First-principles data

[HSE06] half-Heusler CdLiSb: calculated least direct gap = 1.05 eV, calculated band gap with spin-orbit coupling = 0.82 eV
[r2SCAN] Ca3Cu2Al7 (R-3m): volume = 19.1 Å³/atom
[r2SCAN+rVV10] Sr2Cd2P2Te (R-3m): volume = 27.1 Å³/atom
[PBE] 211 MAX phase AlTi2C, wavelength: 450, thickness: 10: chroma C* = 4, share of sunlight that a flat surface absorbs = 49 %, transmittance of daylight through a film 10 nm thick = 25 %, width of the hyperbolic range of photon energy = 0.00 eV, contrast of the reflectance between polarisations at 450 nm = 6 points
[r2SCAN+rVV10] KH3ClF3 (R3, No. 146): calculated band gap = 6.35 eV
[r2SCAN] ordered MnSb0.5As0.5 (P-6m2, No. 187): volume = 19.6 Å³/atom
[r2SCAN] CuPt2Si6 (I4/mmm, No. 139): density = 7.41 g/cm³, energy above competing phases = 137 meV/atom, cohesive energy = 4.98 eV/atom, states at Fermi level = 0.27 per eV per atom
[rev-vdW-DF2] CdHg2 (I4/mmm, No. 139): net moment = 0.00 μB/atom
[r2SCAN] Ca3B2N4 (R-3m, No. 166): static permittivity = 15.3
[PBE] RuW5Ta2 (Fmmm, No. 69): energy of formation = -0.07 eV/atom
[r2SCAN] NaYGeO4 (Pnma): density = 4.27 g/cm³, energy above competing phases = -39 meV/atom, cohesive energy = 5.61 eV/atom; vs observed: NaYGeO4 (γ-Ca2SiO4 type, Pna21): density 4.15 g/cm³ (single crystal, X-ray density, X-ray diffraction)
[r2SCAN] LiPdCu2 (P4/mmm): energy of formation = -0.20 eV/atom